First-principles data

CaCo2Ge2 [#139], on the lattice of CaPd2Ge2 by AM05 → net magnetic moment 0.21 μB per atom
SrLa2MnO5 [#140] by r2SCAN → largest spin moment on one atom 4.290 μB
W3TaS4Se4 [P-6m2] by PBE (remark: doubtful) → density of states within about 0.4 eV of the Fermi level 0.211 states/eV per atom
ordered KHgP0.5Sb0.5 [#187] by PBEsol → lowest optical phonon at the zone centre (negative if imaginary) -32.08 cm⁻¹
ordered Ta0.5Nb0.5C [#156], on the lattice of TaNbN2 by LDA → density of states within about 0.2 eV of the Fermi level 0.674 states/eV per atom, mean Fermi velocity 4.052 10⁵ m/s
TaNbN2 [P-6m2] by optB88-vdW → density of states within about 0.2 eV of the Fermi level 0.074 states/eV per atom
ordered GaTe0.5Se0.25S0.25, isolated sheet, -2.4% biaxial strain in its plane by HSE06@PBE (remark: doubtful) → electron affinity 3.30 eV
InTe, isolated sheet by HSE06@PBE → electron affinity 3.83 eV
KSr2AsI2 [#187], on the lattice of RbSr2AsI2 by GW (G0W0@LDA) → calculated band gap 1.44 eV
ordered PbZr0.5Ti0.5O3 [#123] by MACE-MPA-0 (machine-learned potential) → volume 13.7 Å³ per atom
cubic perovskite BaZrO3, +3% biaxial strain in the (001) plane, other dimensions held by RPBE (remark: doubtful) → hole mass (harmonic mean over directions) 1.387 m_e
CuAu-I Ga0.5Al0.5As, +2% uniaxial strain along [001], other dimensions held by LDA (remark: doubtful) → static dielectric constant 13.8
PbGe [#194] by PBEsol → density of states within about 0.2 eV of the Fermi level 0.524 states/eV per atom, mean Fermi velocity 10.45 10⁵ m/s, energy relative to the I-4m2 structure 18.69 meV/atom
ordered Hf0.5Ti0.5O2 [#11], +2.4% uniaxial strain along [010] by PBEsol → volume 10.7 Å³ per atom
ScBN2 [P3m1] by GW (G0W0@PBE) → calculated smallest direct gap 3.090 eV
MnBi2Te4, isolated sheet, +1.6% biaxial strain in its plane by SevenNet-0 (machine-learned potential) → energy relative to the unstrained cell 2.645 meV/atom, mean in-plane stress, positive in tension 1.103 N/m